DFT results

Compound & Symmetry & Theory & Bulk modulus [GPa] \\
\hline
SrAg6Zn2 intermetallic & P4/mmm & r2SCAN meta-GGA & 73 \\
strontium iron chromium oxide (SrFeCr2O8) & C2/m & r²SCAN+U & 70 \\
YAgTeSe & Cmm2 & r²SCAN+rVV10 & 54 \\
barium iron nitride (BaFeN2) & C2/c & r2SCAN meta-GGA & 68 \\
CoRu2Al3 & P4/mmm & r2SCAN meta-GGA & 199 \\
yttrium rhodium boride (YRh2B) & P6222 & r2SCAN meta-GGA & 170 \\
Ba3Pd4P4 & C2/m & r2SCAN meta-GGA & 75 \\
benitoite-type TlGe3TaO9 & - & r2SCAN meta-GGA & 76 \\
titanium chromium iridium boride (TiCrIr2B2) & P-62m & r2SCAN meta-GGA & 268 \\
YMgAuGa intermetallic & F-43m & r2SCAN meta-GGA & 80 \\
TiNbPt2 intermetallic & Cmmm & r2SCAN meta-GGA & 227 \\
Ni3Ir3Ga2 intermetallic & Pmmm & r2SCAN meta-GGA & 241 \\
HfZr2Ir2In3 intermetallic & Amm2 & r2SCAN meta-GGA & 138 \\
ZnAlPSe & R3m & r2SCAN meta-GGA & 77 \\
Pd2AuGa & P4/mmm & r2SCAN meta-GGA & 167 \\
strontium ruthenium rhodium germanide (Sr2RuRhGe2) & P-4m2 & r2SCAN meta-GGA & 46 \\
yttrium gallium boride (Y5Ga2B8) & P4/mbm & r2SCAN meta-GGA & 120 \\
lanthanum indium germanide (LaInGe2) & P42mc & r2SCAN meta-GGA & 60 \\
PrZn2Al2 intermetallic & I4/mmm & r2SCAN meta-GGA & 84 \\
calcium yttrium selenide (CaY3Se4) & I4/mmm & r2SCAN meta-GGA & 76 \\
Na3SbSe3 & P213 & r²SCAN+rVV10 & 24 \\
MoFe4Al3 intermetallic & P4/mmm & r2SCAN meta-GGA & 136 \\
Sm3Si2O6Cl5 & C2/m & r2SCAN meta-GGA & 52 \\
Y3CoO6 & Cmc21 & r²SCAN+U & 142 \\